First-principles data

1. BiAuIn4Se8 in R3m, rhombohedral: r2SCAN+rVV10 V_zz(Au) -7.91 ×10²¹ V/m², (V_xx − V_yy)/V_zz at the Au site 0.00
2. Ta6CrPt in I4/mmm: r²SCAN V_zz(Pt) -4.62 ×10²¹ V/m², (V_xx − V_yy)/V_zz at the Pt site 0.00
3. LuPt2B in P6222, hexagonal: r²SCAN V_zz(Pt) 16.6 ×10²¹ V/m², (V_xx − V_yy)/V_zz at the Pt site 0.33
4. Sr2PtAuN in P4/mmm, tetragonal: r²SCAN V_zz(Au) -9.97 ×10²¹ V/m², (V_xx − V_yy)/V_zz at the Au site 0.00
5. BaMg4Au2 in P42/mnm, tetragonal: r²SCAN V_zz(Au) 19.5 ×10²¹ V/m², (V_xx − V_yy)/V_zz at the Au site 0.39, magnitude of C_Q(Au) 258 MHz, highest Au NQR frequency 132 MHz
6. CaAu2Al5 in Immm, orthorhombic: r²SCAN V_zz(Au) -5.80 ×10²¹ V/m², (V_xx − V_yy)/V_zz at the Au site 0.69
7. Y2Pt2Bi in P4/mbm, tetragonal: r²SCAN V_zz(Pt) 23.5 ×10²¹ V/m², (V_xx − V_yy)/V_zz at the Pt site 0.77
8. Rh2IrCu in P4/mmm: r²SCAN V_zz(Ir) -5.70 ×10²¹ V/m², (V_xx − V_yy)/V_zz at the Ir site 0.00, magnitude of C_Q(Ir) 112 MHz, highest Ir NQR frequency 56.2 MHz
9. CoAuSb6 in C2/m, monoclinic: r2SCAN+rVV10 V_zz(Au) 2.68 ×10²¹ V/m², (V_xx − V_yy)/V_zz at the Au site 0.60
10. Ca2AuGe3 in Fmmm, orthorhombic: r²SCAN V_zz(Au) 26.7 ×10²¹ V/m², (V_xx − V_yy)/V_zz at the Au site 0.02, magnitude of C_Q(Au) 353 MHz, highest Au NQR frequency 177 MHz
11. Sr6IrPt in Amm2: r2SCAN+rVV10 V_zz(Ir) -5.18 ×10²¹ V/m², (V_xx − V_yy)/V_zz at the Ir site 0.72, magnitude of C_Q(Ir) 102 MHz, highest Ir NQR frequency 55.4 MHz, V_zz(Pt) 10.4 ×10²¹ V/m², (V_xx − V_yy)/V_zz at the Pt site 0.96
12. NiPtZn2 in Pmmn, orthorhombic: r²SCAN V_zz(Pt) -6.64 ×10²¹ V/m², (V_xx − V_yy)/V_zz at the Pt site 0.22
13. Ir2TiAl in I4/mmm, tetragonal: r²SCAN V_zz(Ir) 12.5 ×10²¹ V/m², (V_xx − V_yy)/V_zz at the Ir site 0.00, magnitude of C_Q(Ir) 247 MHz, highest Ir NQR frequency 123 MHz
14. La7AuBr12 in P-1: r2SCAN+rVV10 V_zz(Au) 24.4 ×10²¹ V/m², (V_xx − V_yy)/V_zz at the Au site 0.11, magnitude of C_Q(Au) 322 MHz, highest Au NQR frequency 161 MHz
15. La3Pt2Ga9 in Immm, orthorhombic: r²SCAN V_zz(Pt) 3.95 ×10²¹ V/m², (V_xx − V_yy)/V_zz at the Pt site 0.39
16. Y3Sc3IrSi2 in P-62m: r²SCAN V_zz(Ir) 4.61 ×10²¹ V/m², (V_xx − V_yy)/V_zz at the Ir site 0.00, magnitude of C_Q(Ir) 90.9 MHz, highest Ir NQR frequency 45.5 MHz